monoclinic InSc2N3 (C2/m, monoclinic) / DFT-PBE / computed lowest direct bandgap: 1.068 eV